First-principles data

Q: What does a mean-field microkinetic model on RPBE//rev-vdW-DF2 (worse than guessing on published processes) give for thermal ALD of RhAl on Al/Rh-terminated RhAl(110) from RhCp(CO)2, then Al(N(CH3)2)3, then H2 (doses: 10 Pa for 2 s then 100 Pa for 10 s then 100 Pa for 10 s, with 5 s purges) (remark: this model missed its lab check; the model has no sink for the precursor's carbon, so any that stays limits growth; no growth of RhAl, with solid C favoured; that may be false, as this functional puts deposition too far uphill; not yet steady)?
A: The net Al gain per ALD cycle at a substrate temperature of 200 °C is 0.00 atoms/nm² and the net Rh gain per ALD cycle at a substrate temperature of 200 °C is 0.024 atoms/nm².

Q: What does a mean-field microkinetic model on optB88-vdW//rev-vdW-DF2 (worse than guessing on published processes) give for thermal ALD of TiAl on Al-terminated γ-TiAl(110) from Ti(C6H6)2, then AlI3, then H2 (doses: 10 Pa for 2 s then 100 Pa for 10 s then 100 Pa for 10 s, with 5 s purges) (remark: this model missed its lab check; the model has no sink for the precursor's carbon, so any that stays limits growth; saturation is unsure, as dense layers rebuild the surface; etching, with solid C favoured; that may be false, as this functional puts deposition too far uphill; the amount may depend on the film's assumed reach)?
A: The net Al gain per ALD cycle at a substrate temperature of 400 °C is -7.5 atoms/nm² and the net Ti gain per ALD cycle at a substrate temperature of 400 °C is -7.5 atoms/nm².

Task: estimate the a mean-field microkinetic model on r2SCAN+rVV10//rev-vdW-DF2 (worse than guessing on published processes) result for thermally activated ALD of Al3Ti on aluminum-terminated Al3Ti(110) with TiF4 in the first half-cycle and Al(CH3CH(CH2)CH3)3 in the second (doses: 10 Pa for 2 s then 100 Pa for 10 s, with 5 s purges) (remark: this model missed its lab check; the cycles deposit an excess of the co-reactant's metal, off the film's composition; the amount may depend on the film's assumed reach; the co-reactant alone keeps depositing its own metal; the outcome rests on a by-product's vapour pressure, which is very unsure).
Answer: net Al gain per ALD cycle at a substrate temperature of 400 °C 23000 atoms/nm² and net Ti gain per ALD cycle at a substrate temperature of 400 °C 5.3 atoms/nm²

Task: estimate the a mean-field microkinetic model on rev-vdW-DF2 (worse than guessing on published processes) result for thermally activated (plasma-free) ALD of RuAl on RuAl(100) with Al termination, exposures in the order RuCl4, AlCl3, H2 (doses: 10 Pa for 2 s then 100 Pa for 10 s then 100 Pa for 10 s, with 5 s purges) (remark: this model missed its lab check; growth from the precursor alone may be false; by-products leave only because the model's crowding weakens their binding; unlimited, CVD-like growth from an endless supply of gas, off the film's composition).
Answer: net Al gain per ALD cycle at a substrate temperature of 300 °C 0.00 atoms/nm² and net Ru gain per ALD cycle at a substrate temperature of 300 °C 2.5 atoms/nm²

Q: What does a mean-field microkinetic model on r2SCAN+rVV10//rev-vdW-DF2 (worse than guessing on published processes) give for thermal atomic layer deposition of IrAl from IrCl(CO)3, followed by Al(CH3)2Cl and then H2, on the mixed Al/Ir-terminated IrAl(110) surface (doses: 10 Pa for 2 s then 100 Pa for 10 s then 100 Pa for 10 s, with 5 s purges) (remark: this model missed its lab check; growth from the precursor alone may be false; the model has no sink for the precursor's carbon, so any that stays limits growth; saturation is unsure, as dense layers rebuild the surface; unlimited, CVD-like growth from an endless supply of gas; the amount may depend on the film's assumed reach)?
A: The net Al gain per ALD cycle at a substrate temperature of 300 °C is 49 atoms/nm², the net Ir gain per ALD cycle at a substrate temperature of 300 °C is 49 atoms/nm², the net Al gain per ALD cycle at a substrate temperature of 400 °C is 170 atoms/nm² and the net Ir gain per ALD cycle at a substrate temperature of 400 °C is 170 atoms/nm².

Task: estimate the a mean-field microkinetic model on r2SCAN+rVV10//rev-vdW-DF2 (worse than guessing on published processes) result for an AB-type thermal ALD process for Al3Ta (A = TaBr5, B = AlH3(N(CH3)3)) on Al3Ta(110) with Al termination (doses: 10 Pa for 2 s then 100 Pa for 10 s, with 5 s purges) (remark: this model missed its lab check; some by-products' volatility is assumed; saturation is unsure, as dense layers rebuild the surface; the cycles deposit an excess of the co-reactant's metal; the amount may depend on the film's assumed reach; the co-reactant alone keeps depositing its own metal; the outcome rests on a by-product's vapour pressure, which is very unsure).
Answer: net Al gain per ALD cycle at a substrate temperature of 200 °C 26 atoms/nm² and net Ta gain per ALD cycle at a substrate temperature of 200 °C 0.00 atoms/nm²

Task: estimate the a mean-field microkinetic model on r2SCAN+rVV10//rev-vdW-DF2 (worse than guessing on published processes) result for thermal ALD of CoAl on Al/Co-terminated CoAl(110) from CoCp(CO)2, then AlH3(N(CH3)3) (doses: 10 Pa for 2 s then 100 Pa for 10 s, with 5 s purges) (remark: this model missed its lab check; the model has no sink for the precursor's carbon, so any that stays limits growth; the slab's lower magnetic state isn't used; the cycles deposit an excess of the co-reactant's metal, with solid AlN favoured; the co-reactant alone keeps depositing its own metal).
Answer: net Al gain per ALD cycle at a substrate temperature of 400 °C 410000 atoms/nm² and net Co gain per ALD cycle at a substrate temperature of 400 °C 0.00 atoms/nm²

Q: What does a mean-field microkinetic model on optB88-vdW//rev-vdW-DF2 (worse than guessing on published processes) give for thermal ALD of NiAl on Al/Ni-terminated NiAl(110) from Ni(CH2CHCH2)Cp, then Al(CH3)3, then H2 (doses: 10 Pa for 2 s then 100 Pa for 10 s then 100 Pa for 10 s, with 5 s purges) (remark: this model missed its lab check; the model has no sink for the precursor's carbon, so any that stays limits growth; no growth of NiAl, with solid C favoured; that may be false, as this functional puts deposition too far uphill; not yet steady)?
A: The net Al gain per ALD cycle at a substrate temperature of 100 °C is 0.0080 atoms/nm², the net Ni gain per ALD cycle at a substrate temperature of 100 °C is 0.00 atoms/nm², the net Al gain per ALD cycle at a substrate temperature of 200 °C is 0.048 atoms/nm² and the net Ni gain per ALD cycle at a substrate temperature of 200 °C is 0.030 atoms/nm².

Q: What does a mean-field microkinetic model on r2SCAN+rVV10//rev-vdW-DF2 (worse than guessing on published processes) give for thermal ALD of Al3Sc on Al/Sc-terminated Al3Sc(111) from ScCp3, then AlCl3, then H2 (doses: 10 Pa for 2 s then 100 Pa for 10 s then 100 Pa for 10 s, with 5 s purges) (remark: this model missed its lab check; the precursor already loosens a ligand as it lands; the model has no sink for the precursor's carbon, so any that stays limits growth; saturation is unsure, as dense layers rebuild the surface; no growth of Al3Sc, with solid C favoured; that may be false, as this functional puts deposition too far uphill; not yet steady)?
A: The net Al gain per ALD cycle at a substrate temperature of 300 °C is -0.027 atoms/nm² and the net Sc gain per ALD cycle at a substrate temperature of 300 °C is -0.0091 atoms/nm².

Task: estimate the a mean-field microkinetic model on r2SCAN+rVV10//rev-vdW-DF2 (worse than guessing on published processes) result for thermal ALD of CuAl2 on Al-terminated θ-CuAl2(001) from [Cu(iPr-amd)]2, then AlH(CH3)2 (doses: 10 Pa for 2 s then 100 Pa for 10 s, with 5 s purges, iPr-amd: N,N'-diisopropylacetamidinate) (remark: this model missed its lab check; the precursor already loosens a ligand as it lands; the model has no sink for the precursor's carbon, so any that stays limits growth; saturation is unsure, as dense layers rebuild the surface; the cycles deposit an excess of the co-reactant's metal, with solid AlN favoured; the co-reactant alone keeps depositing its own metal).
Answer: net Al gain per ALD cycle at a substrate temperature of 300 °C 2e+06 atoms/nm² and net Cu gain per ALD cycle at a substrate temperature of 300 °C 0.00 atoms/nm²